As measured, NaNO2 (Imm2) has an optical gap of 3.14 eV (single crystal, 298 K, approximate, optical absorption edge). Calculations on sodium nitrite (space group Imm2) with HSE06@PBE yield a calculated minimum direct band gap of 4.625 eV. Calculations on ordered Zr₀.₂₅Ti₀.₇₅O₂ (space group P-4m2) (under biaxial strain of +1.2% in the (001) plane) with DFT (PBE) yield a calculated minimum direct band gap of 2.134 eV.